At the PBEsol level, a neutral missing zinc atom in Ni6Zn2C (space group #225) (36-atom supercell) shows an average DOS within approximately ±0.4 eV of the Fermi level of 0.851 states/eV per atom. According to PBEsol, MnPt3Al2 (space group #123) has an average DOS within approximately ±0.4 eV of the Fermi level of 0.325 states/eV per atom and a maximum local spin moment of 3.700 μ_B. According to mBEEF, cadmium incorporated on the gold sublattice (site 1 of 2) in Au4Ag3Bi (space group #51) (1 of 16 replaced) has an average DOS within approximately ±0.4 eV of the Fermi level of 0.274 states/eV per atom. At the HSE06 level, InSn2Se4 (space group #122) shows an average DOS within approximately ±0.4 eV of the Fermi level of 0.230 states/eV per atom. According to r2SCAN, Pb substituting for In (6-fold site) in Pd2In3 (space group P-3m1) (1 in 18) has an average DOS within approximately ±0.4 eV of the Fermi level of 0.276 states/eV per atom. At the HISS level, Sr2CaPd4In3 (space group C222) shows an average DOS within approximately ±0.4 eV of the Fermi level of 0.426 states/eV per atom. At the HSE06 level, zirconium incorporated on the tantalum sublattice (site 3 of 3) in Ta3TiVC5 (space group #160) (1 of 12 replaced) (remark: doubtful: the cells may differ in a second way, such as a distortion that only some of them made, so their differences needn't come from the stated change) shows an average DOS within approximately ±0.4 eV of the Fermi level of 0.234 states/eV per atom. At the HSE06 level, manganese incorporated on the magnesium sublattice in Mg2FeO4 (space group #141) (1 of 8 replaced) shows an average DOS within approximately ±0.4 eV of the Fermi level of 0.013 states/eV per atom, a cell spin magnetic moment of 21 μ_B and a maximum local spin moment of 3.982 μ_B. According to r²SCAN+rVV10+SOC, zirconium incorporated on the scandium sublattice in Mg6LaSc (space group #123) (1 of 4 replaced) has an average DOS within approximately ±0.4 eV of the Fermi level of 0.508 states/eV per atom. According to PBEsol, silver incorporated on the rhodium sublattice in Y4RhAl (space group #216) (1 of 4 replaced) has an average DOS within approximately ±0.4 eV of the Fermi level of 0.920 states/eV per atom. At the LDA level, antimony incorporated on the germanium sublattice in BaAu3Ge (space group #12) (1 of 6 replaced) shows an average DOS within approximately ±0.4 eV of the Fermi level of 0.387 states/eV per atom. According to HSE06, erbium incorporated on the iridium sublattice in rutile-type iridium oxide (1 of 8 replaced) has an average DOS within approximately ±0.4 eV of the Fermi level of 0.147 states/eV per atom, a spin polarization P close to the Fermi level of -52.18 %, a cell spin magnetic moment of 8.998 μ_B and a maximum local spin moment of 2.958 μ_B. According to r2SCAN, copper incorporated on the manganese sublattice in full-Heusler MnCo2Sn (1 of 8 replaced) has an average DOS within approximately ±0.4 eV of the Fermi level of 0.525 states/eV per atom, a spin polarization P close to the Fermi level of -9.89 %, a cell spin magnetic moment of 40.1 μ_B and a maximum local spin moment of 3.521 μ_B. According to BLYP, vanadium incorporated on the niobium sublattice (next to 2 Mo, 4 Nb and 8 Ti) in Ti5Nb5Mo2 (space group #12) (20% V doping) has an average DOS within approximately ±0.4 eV of the Fermi level of 1.468 states/eV per atom. At the SCAN+rVV10 level, Cu2BiO4 (space group #15) shows an average DOS within approximately ±0.4 eV of the Fermi level of 0.285 states/eV per atom, a spin polarization P close to the Fermi level of 70.37 % and a maximum local spin moment of 0.352 μ_B. According to BEEF-vdW, a neutral P vacancy (next to 3 Cu) in Sr2NiCuP2 (space group P-6m2) (24-atom cell) (remark: doubtful) has an average DOS within approximately ±0.4 eV of the Fermi level of 0.395 states/eV per atom. At the HSE06 level, a neutral missing gallium atom in Sc4Ru2NiGa (space group #166) (32-atom supercell) shows an average DOS within approximately ±0.4 eV of the Fermi level of 0.409 states/eV per atom. According to r2SCAN, Ag substituting for Cd in CdBi2 (space group I4122) (1 in 8) has an average DOS within approximately ±0.4 eV of the Fermi level of 0.424 states/eV per atom. According to PBEsol, gallium incorporated on the silicon sublattice (site 1 of 2) in Ta2MoSi2C5 (space group #156) (1 of 8 replaced) has an average DOS within approximately ±0.4 eV of the Fermi level of 0.413 states/eV per atom. At the r2SCAN level, arsenic incorporated on the carbon sublattice in Si5C (space group #10) (1 of 4 replaced) shows an average DOS within approximately ±0.4 eV of the Fermi level of 0.088 states/eV per atom. According to HISS, In2BiSe (space group #70) has an average DOS within approximately ±0.4 eV of the Fermi level of 0.252 states/eV per atom. At the LDA level, OsRu2Pd4 (space group C2/m) shows an average DOS within approximately ±0.4 eV of the Fermi level of 1.148 states/eV per atom. At the LDA level, oxygen incorporated on the nitrogen sublattice (site 2 of 4) in Ta3Nb4C3N4 (space group #156) (25% O doping) shows an average DOS within approximately ±0.4 eV of the Fermi level of 0.367 states/eV per atom. Measurements on MnGaGe (P4/nmm) find an ordered moment of 1.66 μB (Cu2Sb type, for Mn, M(I) site). At the SOGGA level, MnGaGe (space group #129) shows an average DOS within approximately ±0.4 eV of the Fermi level of 0.579 states/eV per atom, a spin polarization P close to the Fermi level of -41.36 % and a maximum local spin moment of 1.725 μ_B.